Within HSE, a substitutional Sc dopant in cubic C (space group Fd-3m) (lowest-energy structure taken separately for each charge) (remark: the spin is unsure) is found to have a ΔE_form at ε_vol = -1.5% (hydrostatic), q = +1, EF at VBM of 559 meV, a ΔE_form at ε_vol = +1.5% (hydrostatic), q = +1, EF at VBM of -551 meV, a change in defect formation energy at -2% biaxial strain in the (001) plane, most favorable orientation, charge state +1, Fermi level at the VBM of 1351 meV, a change in defect formation energy at +2% biaxial strain in the (001) plane, most favorable orientation, charge state +1, Fermi level at the VBM of -1174 meV, a strain-induced shift in formation energy for the lowest-energy defect orientation, uniaxial stress along [110], -1% strain, q = +1, EF = E_VBM of 249 meV and a strain-induced shift in formation energy for the lowest-energy defect orientation, uniaxial stress along [110], +1% strain, q = +1, EF = E_VBM of -426 meV.
Cu on Si's site in ZrSi2 (space group Cmcm) (the 4c Si site whose nearest neighbor is Si at 2.60 Å) was studied in RPBE + defect scattering theory (remark: not checked against measurements), where its Δρ0,avg/c in the dilute limit equals 20.6 μΩ cm per at.%.
the gas-phase dissociative electron attachment e⁻ + Hf(NMe2)(OH)2 → Hf(OH)2⁻ + NMe2 was studied in r2SCAN-D4//ωB97X-D3(BJ) (remark: not checked against measurements), where its thermodynamic threshold energy at 0 K equals 3.64 eV.
Within RPBE//rev-vdW-DF2, N2O adsorbed on Cu(111) (remark: the same calculation in rev-vdW-DF2 missed its lab check) is found to have an adsorption energy E_ads (negative = bound) of 0.10 eV and a formation energy relative to NH3(g), H2O(g) and H2(g) of 4.46 eV.
O-vacancy defect in an a-In-Ga-O film composition of In:Ga = 1:5 (atomic) (180-atom supercell, sample 1) was studied in HISS + transition-state theory with r2SCAN prefactors (remark: a learned potential made the glass; not checked against measurements), where its log₁₀(D / cm² s⁻¹) at 100 °C for EF = E_CBM, including trapping at q = 0 equals -32.2, its log₁₀(D / cm² s⁻¹) at 200 °C for EF = E_CBM, including trapping at q = 0 equals -25.6, its log₁₀(D / cm² s⁻¹) at 300 °C for EF = E_CBM, including trapping at q = 0 equals -21.3 and its log₁₀(D / cm² s⁻¹) at 400 °C for EF = E_CBM, including trapping at q = 0 equals -18.3.
an isolated neutral Te–La atom pair (lowest-energy electronic state found) was studied in scalar-relativistic r2SCAN, where its relative energy E_rel of the second-lowest vs. the lowest electronic configuration found at 0.35 Å equals 0.27 eV, its relative energy E_rel of the second-lowest vs. the lowest electronic configuration found at 0.5 Å equals 0.60 eV, its relative energy E_rel of the second-lowest vs. the lowest electronic configuration found at 0.8 Å equals 0.64 eV, its relative energy E_rel of the second-lowest vs. the lowest electronic configuration found at 0.9 Å equals 0.18 eV, its relative energy E_rel of the second-lowest vs. the lowest electronic configuration found at 1 Å equals 0.91 eV and its relative energy E_rel of the second-lowest vs. the lowest electronic configuration found at 1.1 Å equals 0.16 eV.
SiBr2(CH3)2 adsorbed on W(110) was studied in detailed balance with unit sticking on r2SCAN+rVV10//rev-vdW-DF2 (remark: the same calculation in rev-vdW-DF2 missed its lab check on binding energies), where its log10 of the desorption rate constant in s⁻¹ at 200 °C equals 6.1, its log10 of the desorption rate constant in s⁻¹ at 300 °C equals 7.8 and its log10 of the desorption rate constant in s⁻¹ at 400 °C equals 9.0.
Within RPBE, diffusion of the Al self-interstitial along the Σ9 (221)[1-10] symmetric tilt grain boundary in CsCl-type RuAl (remark: not checked against measurements) is found to have a migration barrier Em, [11-4] direction of 3.36 eV.